Formula	Symmetry	Case	Method	Remark	Result
As2 B4 P1 Sb1	Pmm2	neutral V$_{P}$, 32-atom simulation cell	MVS	doubtful: the moment doesn't fit the electron count, so bands are partly filled on this k-mesh	net spin moment of the cell 0.502 μB; largest spin moment on one atom 0.167 μB
LaCuO3	R-3c	Ta substituting for Cu, 1 in 8	DFT (PBEsol)	-	substitution energy -7.94 eV
chalcopyrite AgAlSe$_2$	-	Ta$_{Al}$, 1 out of 8	r2SCAN meta-GGA	-	lattice constant a 6.003 Å; lattice constant c 11.05 Å; mean distance from the doped site to its 4 nearest neighbours 2.513 Å; change in volume per atom 1.148 %
Pb4 Se5 Sn1	Immm	-	HSE06 hybrid DFT	-	calculated smallest direct gap 0.478 eV
MnRu7Si4	Cm	middle pair	PET-OMat-S (machine-learned potential)	-	interaction energy of the pair (negative for attraction) -0.098 eV
Cs5HF4	I4/m	(110) surface, 20.1 Å film	PBEsol+D3(BJ)	doubtful: it includes the strain energy of another functional's geometry	surface energy 0.39 J/m²
In2Al2N3Sb	Pm	neutral In vacancy (site 2 of 4), 32-atom cell, from the pure elements	HSE06 hybrid DFT	doubtful: it includes the strain energy of another functional's geometry	formation energy 1.05 eV
Ag1 Mg3 Y3 Zn2	P-62m	-	DFT (PBEsol)	-	bulk modulus 61 GPa
YSc4AlN6	C2/m	-	PET-OMat-S+D3(BJ) (machine-learned potential)	without LO-TO splitting	highest zone-center phonon frequency 653 cm⁻¹
Fe3Al	Fm-3m	Cr substituting for Al, 1 in 8	r2SCAN meta-GGA	doubtful	lattice constant a 5.776 Å; mean distance from the doped site to its 8 nearest neighbours 2.447 Å; change in volume per atom -0.096 %
Ag2 Cs1 Hf1 Rb1 Se4	P2	neutral V$_{Cs}$, 36-atom supercell, referenced to the pure elements	HSE06 hybrid DFT	doubtful: it includes the strain energy of another functional's geometry	formation energy 3.47 eV
AgCuAl4	P3m1	(11-20) surface, 4.2 Å film	r2SCAN meta-GGA	doubtful: the cells may differ in a second way, such as a distortion that only some of them made, so their differences needn't come from the stated change	density of states within about 0.2 eV of the Fermi level 0.435 states/eV per atom